compound & space group & system & method & remark & result \\
\hline
dried a-SiO2 slab with a free OH coverage of 1.4 nm⁻² and strained Si exposed at the surface & - & N atom (bonded to 3 H, and to Si of the surface) of intact adsorbed NH3, adsorbate coverage of 0.69 per nm² & r2SCAN ΔSCF on r2SCAN+rVV10 geometries & its lab check passed, but had no case like this; one small patch, and a learned potential made the glass; the surface is metastable, as it has a lower form & core-level N 1s binding energy (from the vacuum level of the adsorbate-free surface, calibrated to one measured line) 408.41 eV \\
intermetallic NiAl & Pm-3m, cubic & vacancy on the Ni sublattice & r2SCAN + dilute-defect thermodynamics & this method missed its lab check on diffusion in compounds & effective (Arrhenius) formation energy at 300 °C (stoichiometric crystal) 0.68 eV; effective (Arrhenius) formation energy at 300 °C (0.2 at.% excess Al) 0.00 eV; effective (Arrhenius) formation energy at 300 °C (0.2 at.% excess Ni) 1.02 eV \\
diamond(100) slab with H surface coverage of 19.8 atoms per square nanometre, built from the bare (2×1) surface with symmetric dimers & - & simulation cell with a 1.01 nm² cross-section parallel to the surface & r2SCAN+rVV10 & a rebuilt layer, which a real surface needn't reach; r2SCAN+rVV10's magnetism here may be an artefact; this method missed its lab check on level shifts & shift of the vacuum level from the unmodified surface (against the potential deep in the slab) -2.75 eV \\
RhO(Me-amd) adsorbed on Rh(111) & - & Me-amd: N,N'-dimethylacetamidinate & rev-vdW-DF2 & - & C-C bond length within the adsorbate 1.52 Å; Rh-O bond length within the adsorbate 1.97 Å \\